{"formula": "m-ZrO2(-111) hydroxylated with 4.5 bridging OH nm⁻²", "case": "reaction C6H11O* + H2 → C6H12O + H* at a full inhibitor layer of 3-hexyne (bound by hexyne + H* → C6H11*; 3.0 per nm²), surface cell area 1.33 nm²", "xc": "optB88-vdW//r²SCAN+rVV10", "remark": "r2SCAN+rVV10 missed its lab check on layers' densities and losses; a higher saddle may lie on the way", "E_TS − E_IS, with the adsorbed state as initial state (IS) [eV]": 1.31, "transition-state level, with the zero of energy at the separated reactants [eV]": 1.24}
{"formula": "OH-terminated amorphous Al2O3 (7.2 OH nm⁻²)", "case": "reaction O-H* + Ru(dmbd)(CO)3 → O-Ru(CO)3(dmbd·H)* (Ru(dmbd)(CO)3 = tricarbonyl(2,3-dimethylbutadiene)ruthenium), surface cell area 1.11 nm²", "xc": "r²SCAN+rVV10", "remark": "this method missed its lab check on barriers; a lower path may exist; one patch of a glass that a learned potential made; the slab has a lower form", "E_TS − E_IS, with the adsorbed state as initial state (IS) [eV]": 1.23, "transition-state level, with the zero of energy at the separated reactants [eV]": 0.25}